Compound & Symmetry & Case & Method & Remark & Result \\
\hline
bond scission of adsorbed CH2CHCHO that gives CH2CHCO* and H* on nickel (111) & - & - & optB88-vdW//rev-vdW-DF2 & not checked against measurements & reaction energy for separately adsorbed reactants and products 0.08 eV \\
[Hg(C3H4N2)(H2O)5]²⁺ + C3H4N2 = [Hg(C3H4N2)2(H2O)2]²⁺ + 3 H2O (aqueous) & - & ligand, in any protonation state: pyrazole & ωB97M-V/C-PCM//B3LYP-D4 with no outer waters & the same calculation in ωB97M-V/SMD missed its lab check & log K for binding at 25 °C 5.9 \\
monoclinic ZrO2 & P21/c & Sc on Zr's site next to Y on Zr's site, charge -1, spin 1/2, about C1 symmetry & HSE06 & this charge is never the stable one & integrated spin density summed over all O sites 1.03 electrons; integrated spin density summed over all Sc sites -0.01 electrons; integrated spin density summed over all Y sites -0.01 electrons; integrated spin density summed over all Zr sites -0.02 electrons \\
amorphous Ga-Zn-O with Ga:Zn = 5:1 & - & Ga atom (bonded to 5 O; 2.63 Å from the defect) at interstitial H (charge +1; as a hydroxyl; nearest metals Ga at 2.3 Å, Zn at 2.3 Å, Ga at 2.6 Å, Ga at 2.7 Å and Ga at 2.8 Å) & HSE06 on r2SCAN geometries & such values missed their lab check; a learned potential made the glass; includes a lasting rearrangement of the glass & NQCC C_Q for Ga-71 -26.0 MHz \\
4H-SiC & - & substitutional Sc impurity at the Si site next to a substitutional O impurity at the C site, hk pair with h on the C sublattice and k on the Si sublattice, net magnetic moment 0 μB when the charge is +1 and 1 μB when it is 0 & HSE06 & from an extrapolated curve; such values missed their lab check & reorganisation energy λ for q = 0, starting at the q = +1 equilibrium geometry 0.87 eV; HR factor, q = 0, starting at the q = +1 geometry 21 \\
aqueous [WOCl(OH)3(H2O)]⁻/[WCl(OH)5]²⁻ couple & - & - & ωB97M-V/C-PCM//B3LYP-D4 with no outer waters and a literature proton hydration energy & the same calculation in ωB97M-V/SMD missed its lab check & standard reduction potential on the SHE scale -1.57 V \\
tetragonal ZrSiO4 & #141 & Si vacancy defect, N↑ − N↓ equivalent to 1 μB at q = -1 and 0 μB at q = -2, higher-lying local minimum at q = -1 & DD-r2SCAN & one charge is never the lowest (negative U); such barriers missed their lab check, and real ones can be far lower & classical activation energy for electron capture at charge -1, from the CC diagram 1.62 eV; Marcus barrier for conduction-band electron capture by the -1 charge state 0.66 eV; Marcus barrier for valence-band hole capture by the -2 charge state 0.42 eV \\
Hf(NH2)Br4(a) → Hf(NH2)Br3(a) + Br(a) on HfN(100)-Hf/N & - & - & optB88-vdW//rev-vdW-DF2 & this method puts whole depositions too far uphill & reaction energy for separately adsorbed reactants and products -0.63 eV \\
HfS2 (P-3m1) with As on 5.56% of the S sites (1.7×10²¹ cm⁻³) & - & bulk layered crystal, periodic array of neutral dopants, at the undoped r2SCAN+rVV10 lattice, no spin-orbit coupling & LAK on r2SCAN+rVV10 geometries & not checked against measurements; its carriers are neither clearly free nor bound; the valence band edge is ill-defined & mean energy of the majority-spin As p level in the valence band (above the valence band edge) -0.12 eV; bottom of the majority-spin As p level in the valence band (above the valence band edge) -0.54 eV; top of the majority-spin As p level in the valence band (above the valence band edge) 0.26 eV; filling of the majority-spin As p level in the valence band 100 %; share on As of the majority-spin As p level in the valence band 28 % \\
gaseous Si(OMe)3(dmae)⁺ & - & doublet, cation of: (2-dimethylaminoethoxy)trimethoxysilane & ωB97X-D3(BJ) & - & energy of zero-point vibrations 7.493 eV \\
tetragonal Ta4N5 (tantalum nitride) & #87 & substitutional Au impurity at the N site, most stable of the symmetry-inequivalent sites, chemical-potential limits from the pure elements or the onset of spontaneous vacancies, other compounds neglected & r²SCAN & not checked against measurements & defect formation energy of dissolved Au, Ta-rich chemical potentials, bulk Au reference 3.08 eV; defect formation energy of dissolved Au, N-rich chemical potentials, bulk Au reference 4.64 eV \\
interstitial H in amorphous In-Ga-Sn-Zn oxide (In:Ga:Sn:Zn = 2:1:1:2) & - & mean over samples, Fermi level at the conduction band minimum, against ½H2 & HISS & a learned potential made the glass; not checked against measurements & formation energy of the most favorable site in the +1 charge state -0.95 eV; defect formation energy at the lowest-energy site (q = -1, only the hydride counted for q = -1) 0.51 eV \\
a single Zr adatom on Au(111) & - & - & transition-state theory on PBEsol with r2SCAN+rVV10's prefactor & the same calculation in r2SCAN+rVV10 missed its lab check on barriers; the adatom is metastable, as it's lower once it enters or rearranges the surface; the prefactor is assumed, and may be tenfold off & rate per path of the adatom exchange mechanism with a surface-layer atom at 25 °C 2.5e+06 s⁻¹; rate per path of the adatom exchange mechanism with a surface-layer atom at 100 °C 4.4e+07 s⁻¹; rate per path of the adatom exchange mechanism with a surface-layer atom at 250 °C 1.2e+09 s⁻¹; rate per path of the adatom exchange mechanism with a surface-layer atom at 400 °C 7.2e+09 s⁻¹ \\
amorphous Ga-Zn oxide (Ga:Zn = 2:1) & - & H atom (neighbours Zn at 1.66 Å (which has 4 O), Ga at 1.69 Å (3 O); nearest O at 2.60 and 2.60 Å) at interstitial H (charge -1; as H on metal; nearest metals Zn at 1.7 Å, Ga at 1.7 Å, Ga at 3.2 Å, Ga at 3.3 Å and Ga at 3.4 Å) & HSE06 on r2SCAN geometries & such values missed their lab check, which had only other elements; a learned potential made the glass; usually not the lowest form at this charge; includes a lasting rearrangement of the glass & ²H quadrupole coupling constant C_Q 0.068 MHz; η (EFG) 0.45 \\
antipolar orthorhombic (Pbca) ZrO2 doped with 3.12 cat.% Be, charge-compensated by oxygen vacancies on 1.56% of the O sites & - & film constrained in plane to the (111) net of the polar phase, biaxially strained by 0%, own lowest-energy orientation, alloy modeled by one Zr31BeO63 SQS & PBEsol & not checked against measurements & energy relative to the polar orthorhombic Pca2_1 film -7.9 meV per formula unit \\
tetragonal HfSiO4 & #141 & substitutional Ti impurity at the Hf site next to a substitutional Al impurity at the Si site, charge state +1, total spin 1, approximate point group C1 & DD-PBE0 on HSE06 geometries & - & integrated spin density summed over all Al sites -0.01 electrons; integrated spin density summed over all Hf sites -0.02 electrons; integrated spin density summed over all O sites 2.07 electrons; integrated spin density summed over all Si sites -0.01 electrons; integrated spin density summed over all Ti sites -0.04 electrons \\
the reaction CH3C(CH2)CH2* → CH3C(CH)CH2* + H* on Al/Cu-terminated θ-CuAl2(101) & - & - & optB88-vdW//rev-vdW-DF2 & not checked against measurements; the surface itself rearranges & reaction energy for separately adsorbed reactants and products 0.18 eV \\
the gas-phase oxidative addition Rh(MeCp) + CH4 → RhH(MeCp)(CH3) & - & - & ωB97M-V on a saddle from the learned potential OrbMol-v2 & not checked against measurements; DFT didn't confirm this saddle & relative electronic energy of the TS of elementary step 1 of 2, triplet path, referenced to infinitely separated reactants 256.4 kJ mol⁻¹ \\
A-La2O3 & - & O self-interstitial next to a substitutional Zr impurity at the La site, q = +2, S = 1/2, approximately C1 symmetry & DD-PBE0 on HSE06 geometries & - & integrated spin density summed over all La sites -0.01 electrons; integrated spin density summed over all O sites 1.02 electrons; integrated spin density summed over all Zr sites -0.01 electrons \\
first transition state in the aqueous cleavage of the Hf-O bond of Hf(OSiH3)2(OH)-OSiH3 (a cluster model of a silicate of Hf) by HF & - & 3 further explicit waters, etchant at 1 mol/L, a path on which the metal first binds the new group; at this point: Hf-F forms & ωB97M-V/SMD//B3LYP-D4 & - & Hf-O WBO (bond to leaving group) 0.80; IAO-derived charge of the hafnium center 1.73 e; IAO charge on the leaving O -0.93 e; WBI of the forming Hf–F bond 0.14 \\
Cl/β-Si3N4(0001) (reconstructed, no other adsorbates, Cl coverage 2.7 nm⁻²) & - & reaction HCl(g) → Cl(surface) + 1/2 H2(g), 1.50 nm² supercell & rev-vdW-DF2//r2SCAN+rVV10 & not checked against measurements; a rebuilt layer, which a real surface needn't reach; its edge-sharing tetrahedra may be unusually reactive & mean ΔE_rxn from zero up to this coverage -1.24 eV \\
Si(100)-(2×1), with one H on each dimer atom, then modified (H replaced by I: 1.7 per nm²) & - & recoil ejection of SiI from the surface, kick along the outward normal to the group SiI as a whole, which has 3 Si-Si bonds to the surface and whose Si lies 2.28 Å below the highest atom, 1.18 nm² cell at 0 K & r2SCAN molecular dynamics & this method missed its lab check on differences between elements' cohesive energies; a weaker kick already tears the group apart; the threshold for a recoil of one of its atoms alone could be quite different & threshold recoil energy (at which the Si leaves as Si) 30.4 eV \\
thermal ALD of TaSi2 on Si-terminated TaSi2(10-12) from TaH3Cp2, then SiH2Cl2 & - & doses: 10 Pa for 2 s then 100 Pa for 10 s, with 5 s purges & a mean-field microkinetic model on r2SCAN+rVV10//rev-vdW-DF2 (worse than guessing on published processes) & this model missed its lab check; the model has no sink for the precursor's carbon, so any that stays limits growth; some by-products' volatility is assumed; saturation is unsure, as dense layers rebuild the surface; no growth of TaSi2, with solid SiC favoured; that may be false, as this functional puts deposition too far uphill & net growth per cycle (GPC) of Si at 400 °C 0.00 atoms/nm²; net growth per cycle (GPC) of Ta at 400 °C 0.00 atoms/nm² \\
an O vacancy with added N near the interface of amorphous HfO2 on amorphous In3GaZn2O8 & - & 0.5 Å into the amorphous In3GaZn2O8 from interface 1 & HISS & one site in one model; shallow levels aren't counted; the passivant doesn't stay bonded at the defect; includes a wider rearrangement of the stack; a more oxidized form may be more stable & stable charge state at the a-In3GaZn2O8 VBM 5 e \\
3-layer stack of H-MoTe2 in AbA CaC AcA stacking & - & stacking written from the bottom layer up, anion sites capitalized & rev-vdW-DF2 & not checked against measurements; sensitive to the choice of valence shells & interlayer binding energy per unit area per interface 23.36 meV/Å² \\
N DB with two Si back bonds near the Si3N4/Al0.25Ga0.75N interfaces on the polar faces & - & 2.4 Å into the amorphous Si3N4 from interface 2, the N face, (000-1), of Al0.25Ga0.75N against Si3N4, total charge 0, reaction: N-H + H′2 → N-H′ + HH′ & RPBE & one path at one site in one model; an end point may not be fully relaxed; not checked against measurements & initial-state energy E_IS referenced to the isolated neutral passivated dangling bond and H2(g) 0.78 eV \\
the aqueous cleavage of the Ge-Ge bond of Ge(GeH3)(OH)F-GeH3 (a cluster model of germanium) by OH⁻ & - & 3 further explicit waters, etchant at 1 mol/L, associative path & PBE0-D3(BJ)/SMD//B3LYP-D4 & this method missed its lab check & relative free energy of the product complex (PC) at 25 °C, with the sum of the isolated reactants set to zero -6.7 kJ mol⁻¹ \\
isolated W adatom on Mo(211) & - & - & RPBE & the same calculation in r2SCAN+rVV10 missed its lab check on metal adatoms; the adatom is metastable, as it's lower once it enters or rearranges the surface & E_b of the adatom relative to the free atom (negative = bound) -6.305 eV \\
amorphous phase of MgSiO3 & - & reaction Mg-O + HCl → Mg-Cl + H-O of one molecule with one Mg-O bond, at a representative 2.1 Å Mg–O bond, with the attacked Mg coordinated by 5 O, and the leaving O by 1 Si and 3 Mg at 89°, 94° and 141° to that bond & r2SCAN+rVV10 & a learned potential made the glass; other bonds change too; the molecule falls apart with no barrier; includes a settling of the glass itself & zero-point energy correction to the reaction energy (relative to the free gas and the empty glass) 0.18 eV \\
wurtzite AlN with Ca on 4.17% of the cation sites and Ge on 4.17% of the cation sites & - & stress-free, one quasi-random Al44Ca2Ge2N48 cell, uniform polarization reversal through the layered hexagonal structure & HSE06 on r2SCAN+rVV10 geometries & - & computed bandgap (at the transition state) 3.8 eV \\
α-AlF3(01-12) with one added AlF3 unit & - & ligand transfer F* + Al(NMe2)3 → NMe2* + AlF(NMe2)2, which hands NMe2 to the added Al atom (originally bonded to 5 F), 1.92 nm² cell & r2SCAN+rVV10 & not checked against measurements & pre-reaction adsorption energy, negative for a bound state -3.02 eV; ΔE_rxn (separated reactants → separated products, lowest-energy surface configuration found) -0.80 eV \\
amorphous indium tin oxide (In:Sn = 9:1 in atomic ratio) with interstitial hydrogen & - & - & r²SCAN & a learned potential made the glass; not checked against measurements & std. dev. over sites of the lowest single-hop barrier for the proton to move to another O, charge +1 0.20 eV \\